First-principles data

| Formula | System | Theory | Remark | C 1s core-electron binding energy shift ΔCEBE referenced to defect-free bulk (initial-state model, mean of 2 atoms at a distance of 2.7 Å from the defect centre) [eV] | C 1s core-electron binding energy shift ΔCEBE referenced to defect-free bulk (initial-state model, mean of 2 atoms at a distance of 3.4 Å from the defect centre) [eV] | C 1s core-electron binding energy shift ΔCEBE referenced to defect-free bulk (initial-state model, mean of 2 atoms at a distance of 4.0 Å from the defect centre) [eV] | Initial-state C 1s core-level shift ΔE$_{B}$ with respect to the perfect crystal for the atom at 4.1 Å from the defect centre [eV] | Initial-state C 1s core-level shift ΔE$_{B}$ with respect to the perfect crystal for the atom at 4.6 Å from the defect centre [eV] |
|---|---|---|---|---|---|---|---|---|
| 4H-silicon carbide | V$_{\mathrm{C}}$–B$_{\mathrm{C}}$ pair, 4H, q = +1, C site (4 × Si at 1.89 Å) | r2SCAN | such values missed their lab check | 0.58 | 0.73 | 0.68 | 0.69 | 0.63 |